- amorphous In-Ga-Zn-O (In:Ga:Zn = 1:3:2), Zn atom (bonded to 4 O; 3.52 Å from the defect) at an O vacancy holding one H (charge +1; as H on metal; the missing O was bonded to 2 In and 1 Ga; nearest metals In at 1.9 Å, In at 2.1 Å, Ga at 2.8 Å, Zn at 3.3 Å and Ga at 3.4 Å): HSE06 on r²SCAN geometries (remark: such values missed their lab check; a learned potential made the glass) quadrupole coupling C_Q of ⁶⁷Zn 24.0 MHz
- elementary step (CH3)2NNH2(ad) → CH3N(CH2)NH2(ad) + H(ad) on acac-modified Mo(110) (ligand density 2.3 nm⁻²), 1.75 nm² cell, acac: acetylacetonate: r²SCAN+rVV10//rev-vdW-DF2 (remark: the same calculation in rev-vdW-DF2 missed its lab check on clean surfaces' barriers; the layer has a lower arrangement that the search missed; the clean surface's cell may differ in width) energy of the transition state less that on the clean surface, both relative to the gas 0.58 eV
- SiH2Cl2 on Si-terminated CoSi2(111) with a preadsorbed CO density of 3.6 × 10¹⁴ cm⁻², periodic surface cell of 1.12 square nanometres: RPBE//rev-vdW-DF2 (remark: the same calculation in rev-vdW-DF2 missed its lab check on clean surfaces) adsorption energy (negative if bound) 0.26 eV, change in adsorption energy from the clean surface (positive if weaker) 0.08 eV
- F-43m InSb host with selenium incorporated at 3.12% of the antimony lattice positions (4.5×10²⁰ cm⁻³), neutral dopant repeated periodically, cell clamped at the dopant-free r2SCAN+rVV10 lattice, SO coupling ignored: TASK on r²SCAN geometries (remark: not checked against measurements) shift of the valence band edge on doping (aligned at the host's cores) -0.073 eV, spectral weight kept by the valence band edge 97 %, share of the valence band edge on Se 1.0 %, shift of the conduction band edge on doping (aligned at the host's cores) -0.174 eV, spectral weight kept by the conduction band edge 92 %, share of the conduction band edge on Se 1.9 %